Computed values

compound; symmetry; case; theory; result
ordered Hf0.25Ti0.75; P4/mmm, No. 123; vanadium substituting for hafnium, substitution level 1/8; DFT-PBE; "a-axis length 2.948 Å; c-axis lattice parameter 8.492 Å; average distance from the dopant site to its 12 nearest neighbors 2.996 Å; volumetric strain based on volume per atom -1.302 %"
ordered In0.5Ga0.5P; R-3m, No. 166; (11-20)-oriented surface, film 5.6 angstroms in thickness; DFT-PBEsol; vacuum work function 4.75 eV
alpha-scandium; -; -; DFT-PBEsol; "DOS within ~0.2 eV of EF 1.921 states/eV per atom; average vF 2.434 10⁵ m/s"
arsenic (As); Cmce, No. 64; isolated sheet, 5-layer slab; optB88-vdW; ionization potential 4.64 eV